First-principles data

compound & space group & case & functional & remark & result \\
\hline
HfO2 & Pca21 & Ti on Hf's site, charge -1, spin 1/2, about C1 symmetry, nucleus: O with 2 Hf at 2.01 to 2.10 Å and 1 Ti at 2.11 Å, 2.11 Å from the atom with the most spin & DD-PBE0 on HSE06 geometries & the electron may be partly the host's own & ¹⁷O A_iso 2.96 MHz; A_dip(¹⁷O) (A∥ = A_iso + 2A_dip) -1.44 MHz; ¹⁷O CQ 1.77 MHz; atomic spin population (Voronoi partitioning) 0.011 electrons \\
monoclinic zirconium(IV) oxide & P21/c, #14 & Mo_Zr, charge -1, spin 3/2, about C1 symmetry, nucleus: O with 3 Zr at 2.09 to 2.16 Å, 2.73 Å from the atom with the most spin & r²SCAN on HSE06 geometries & in a test radical the isotropic part was over 25% off the all-electron value & ¹⁷O A_iso -11.8 MHz; A_dip(¹⁷O) (A∥ = A_iso + 2A_dip) -1.70 MHz \\
theta-aluminum(III) oxide & - & (H_i + F_O) complex, charge +1, spin 1/2, on the O site with 3 Al at a mean 1.83 Å, about C1 symmetry, nucleus: O with 4 Al at 1.82 to 2.02 Å, 2.3 Å from the atom with the most spin & hybrid DFT (HSE06) & this charge is never the stable one & ¹⁷O A_iso -16.5 MHz; A_dip(¹⁷O) (A∥ = A_iso + 2A_dip) -3.88 MHz; ¹⁷O CQ -1.07 MHz; quadrupolar asymmetry parameter ηQ 0.12; atomic spin population (Voronoi partitioning) 0.021 electrons; integrated s spin density inside the atomic PAW sphere 0.002 electrons \\